First-principles data

Crystal & Symmetry & Method & Effective mass of electrons [m0] \\
\hline
AuGa5Te8 & P-42m & r2SCAN+rVV10 & 0.22 \\
CsNaSeCl6 & P312 & r2SCAN+rVV10 & 6.00 \\
KCa2TcN4 & Pmn2_1 & r2SCAN meta-GGA & 3.00 \\
Cs2VIBr5 & I4mm & r2SCAN+U+rVV10 & 2.10 \\
Rb2VBr6 & Immm & r2SCAN+U+rVV10 & 1.60 \\
Bi2GaAlO6 & P21/c & r2SCAN meta-GGA & 0.59 \\
Li3InBr6 & C2/c & r2SCAN+rVV10 & 0.90 \\
YMnInSe3 & P2_1/m & r2SCAN+rVV10 & 1.00 \\
ZnMnO3 & Pnma & r2SCAN+U & 0.97 \\
ordered Mg0.8Zn0.2O & C2/m & r2SCAN meta-GGA & 0.36 \\
Na3DyI6 & C2 & r2SCAN+rVV10 & 1.40 \\
Pb2NpCl8 & C2/m & r2SCAN+rVV10 & 11.00 \\
Fr2H2Po & C2/c & r2SCAN+rVV10 & 1.30 \\
Cs2BaMnBr6 & Fm-3m & r2SCAN+U+rVV10 & 3.10 \\
C38H32As2 & C2 & r2SCAN+rVV10 & 8.80 \\
NaHoS2 & R-3m & r2SCAN meta-GGA & 0.54 \\
Ba2Sc2O5 & Pnma & r2SCAN meta-GGA & 0.74 \\
C12H12FN5O3 & P-1 & r2SCAN+rVV10 & 11.00 \\
CuCo(PO4)2 & P2_1/m & r2SCAN+U & 1.10 \\
Li3Y3HfS8 & R-3m & r2SCAN meta-GGA & 0.60 \\
K2LiRhH6 & P-3m1 & r2SCAN meta-GGA & 0.84 \\
LiVO2 & C2/m & r2SCAN+U & 3.10 \\
Ba2PdThO6 & Fm-3m & r2SCAN meta-GGA & 0.58 \\
chlorosodalite (Na4Al3Si3O12Cl) & - & r2SCAN meta-GGA & 0.51 \\